Calculated properties

formula, symmetry, case, method, remark, result
Y2Mn3OsSi4, P-4m2, -, PBEsol+SOC, -, "density of states within about 0.2 eV of the Fermi level 0.419 states/eV per atom; largest spin moment on one atom 2.398 μB; largest orbital moment on one atom, in size 0.108 μB"
Lu3In5, "Cmmm, No. 65", -, HSE06, -, density of states within about 0.2 eV of the Fermi level 0.460 states/eV per atom; shear modulus (Hill average) 30.33 GPa; Young's modulus (Hill average) 77.92 GPa; Poisson's ratio (Hill average) 0.284; longitudinal speed of sound in a polycrystal 3.304 km/s; transverse speed of sound in a polycrystal 1.813 km/s
HfTiNbSn, P4mm, -0.8% biaxial strain in the (001) plane, r²SCAN+SOC, -, "density of states within about 0.2 eV of the Fermi level 0.655 states/eV per atom; mean Fermi velocity 3.957 10⁵ m/s; energy relative to the unstrained cell 1.616 meV/atom; mean in-plane stress, positive in tension -1.617 GPa"
Hf3MoC3N, "Amm2, No. 38", -, BEEF-vdW, -, density of states within about 0.2 eV of the Fermi level 0.353 states/eV per atom
Au5Ag4Sb, "P3m1, No. 156", at p = 16 GPa, revTPSS, -, density of states within about 0.2 eV of the Fermi level 0.258 states/eV per atom
Co2Si, P63/mmc, -, LDA, -, density of states within about 0.2 eV of the Fermi level 0.907 states/eV per atom
Sn4Se5S, "C2/m, No. 12", -, HSE06, -, density of states within about 0.2 eV of the Fermi level 0.233 states/eV per atom
cadmium germanium arsenide, "P-4m2, No. 115", in the ZnGeAs2 lattice, r2SCAN, -, density of states within about 0.2 eV of the Fermi level 0.066 states/eV per atom
TaRu, P4/mmm, "+1.5% uniaxial strain along [001], other dimensions held", HSE06, -, density of states within about 0.2 eV of the Fermi level 0.628 states/eV per atom; mean Fermi velocity 7.369 10⁵ m/s
Ag9Au, Pmmm, -, LDA (VWN), "doubtful: the k-mesh, or the interpolation on it, may be too coarse", density of states within about 0.2 eV of the Fermi level 0.267 states/eV per atom
SnPtS2Te2, "P2/m, No. 10", -2.4% (001) biaxial strain, SCAN, -, density of states within about 0.2 eV of the Fermi level 0.206 states/eV per atom
Sc2CoAs, Amm2, +1.2% biaxial strain in the (010) plane, WC, -, density of states within about 0.2 eV of the Fermi level 0.653 states/eV per atom; mean Fermi velocity 1.989 10⁵ m/s